DFT results

Task: estimate the SOGGA result for Sr₂CaGaN₃ (P4/mmm) (+5.4% shear deformation between [110] and [001]).
Answer: energy relative to the unstrained cell 5.337 meV/atom and shear stress 1.781 GPa

Q: What does PET-OMat-S (machine-learned potential) give for B20 MnSi (P213) (+1.5% biaxial strain in the (001) plane)?
A: The energy relative to the unstrained cell is 5.561 meV/atom and the mean in-plane stress, positive in tension is 5.029 GPa.

Q: What does MACE-MPA-0 (machine-learned potential) give for SrLi2SiTe4 (I-42m) (+0.8% biaxial strain in the (001) plane)?
A: The energy relative to the unstrained cell is 0.519 meV/atom and the mean in-plane stress, positive in tension is 0.341 GPa.

Task: estimate the r2SCAN result for alpha-cristobalite silica (P4₁2₁2) (-1% (100) biaxial strain).
Answer: energy relative to the unstrained cell 0.774 meV/atom and mean in-plane stress, positive in tension -0.441 GPa

Q: What does PBEsol give for PbSnSSe (P2/m) (-1.6% (010) biaxial strain)?
A: The energy relative to the unstrained cell is 4.650 meV/atom and the mean in-plane stress, positive in tension is -1.835 GPa.

Task: estimate the TM result for ordered Sc₀.₅Ga₀.₅N (R3̄m) (ε_[0001] = -1%, uniaxial).
Answer: energy relative to the unstrained cell 1.491 meV/atom and uniaxial stress, positive in tension -3.965 GPa

Q: What does PET-MAD-S 1.6 (machine-learned potential) give for Zr6WPt (I4/mmm) (-2.4% uniaxial strain along [110])?
A: The energy relative to the unstrained cell is 4.006 meV/atom and the uniaxial stress, positive in tension is -2.618 GPa.

Q: What does LDA give for CsK₂InCl₆ (R3) (-1% (0001) biaxial strain)?
A: The energy relative to the unstrained cell is 0.562 meV/atom and the mean in-plane stress, positive in tension is -0.292 GPa.

Task: estimate the PBEsol result for A15 niobium-germanium (ε_[001] = +3%, uniaxial) (remark: doubtful).
Answer: energy relative to the unstrained cell 4.367 meV/atom

Task: estimate the PBEsol result for ordered Cd₀.₇₅Hg₀.₂₅S₀.₂₅Te₀.₇₅ (P3m1) (ε_[112̄0] = -1.5%, uniaxial).
Answer: energy relative to the unstrained cell 0.741 meV/atom and uniaxial stress, positive in tension -0.543 GPa

Q: What does GFN1-xTB (tight binding) give for anatase titanium dioxide (I4₁/amd) (+1.6% (001) biaxial strain)?
A: The energy relative to the unstrained cell is 3.360 meV/atom and the mean in-plane stress, positive in tension is 3.295 GPa.

Q: What does PET-OMat-S+D3(BJ) (machine-learned potential) give for 2H-SnS2 (P-3m1) (+1.6% uniaxial strain along [11-20])?
A: The energy relative to the unstrained cell is 1.965 meV/atom and the uniaxial stress, positive in tension is 1.659 GPa.

Task: estimate the r2SCAN result for Au2HgSiS3Te (Cm) (+0.75% biaxial strain in the (001) plane).
Answer: energy relative to the unstrained cell 0.283 meV/atom and mean in-plane stress, positive in tension 0.235 GPa

Q: What does PBEsol give for zinc-blende GaN (F-43m) (-3% biaxial strain in the (110) plane, other dimensions held)?
A: The energy relative to the unstrained cell is 31.79 meV/atom and the mean in-plane stress, positive in tension is -15.65 GPa.

Task: estimate the GFN1-xTB (tight binding) result for B₅N₄P (I4̄) (ε_[001] = +0.8%, uniaxial).
Answer: energy relative to the unstrained cell 0.702 meV/atom and uniaxial stress, positive in tension 4.018 GPa

Q: What does rVV10 give for GeBi₂Te₄ (R3̄m) (ε_[11̄00] = +0.75%, uniaxial)?
A: The energy relative to the unstrained cell is 0.294 meV/atom and the uniaxial stress, positive in tension is 0.376 GPa.

Q: What does r2SCAN give for MgCd₂S₃ (Immm) (+3% shear deformation between [010] and [001])?
A: The energy relative to the unstrained cell is 2.292 meV/atom and the shear stress is 1.254 GPa.

Task: estimate the r2SCAN+D3(BJ) result for aluminum monotelluride (AlTe) (R3̄m) (-1.5% (0001) biaxial strain).
Answer: energy relative to the unstrained cell 4.041 meV/atom and mean in-plane stress, positive in tension -1.411 GPa

Q: What does PET-MAD-S 1.6 (machine-learned potential) give for ZnGa₂STe₂Se (P1) ((100) biaxial strain, ε∥ = +1.6%, ε⊥ = 0)?
A: The energy relative to the unstrained cell is 4.004 meV/atom and the mean in-plane stress, positive in tension is 1.450 GPa.

Q: What does PBEsol+D3(BJ) give for 6H-silicon carbide (P6₃mc) ((101̄0) biaxial strain, ε∥ = +1%, ε⊥ = 0)?
A: The energy relative to the unstrained cell is 3.597 meV/atom and the mean in-plane stress, positive in tension is 5.708 GPa.

Task: estimate the PET-MAD-S 1.6 (machine-learned potential) result for CaPtN (P4₂/mmc) ((110) biaxial strain, ε∥ = +4.5%, ε⊥ = 0).
Answer: energy relative to the unstrained cell 43.29 meV/atom and mean in-plane stress, positive in tension 8.276 GPa

Task: estimate the r2SCAN+D3(BJ) result for chalcopyrite zinc germanium phosphide (I4̄2d) (+3.38% shear deformation between [100] and [001]).
Answer: energy relative to the unstrained cell 5.081 meV/atom and shear stress 2.458 GPa

Task: estimate the LDA result for Ga₃Al₃P₂Sb₄ (P3m1) (ε_[112̄0] = -1.5%, uniaxial).
Answer: energy relative to the unstrained cell 1.525 meV/atom and uniaxial stress, positive in tension -1.347 GPa

Task: estimate the vdW-DF3-opt2 result for Ba2TcH7 (Cm) (+2.25% shear strain between [001] and [010]).
Answer: energy relative to the unstrained cell 0.186 meV/atom and shear stress 0.183 GPa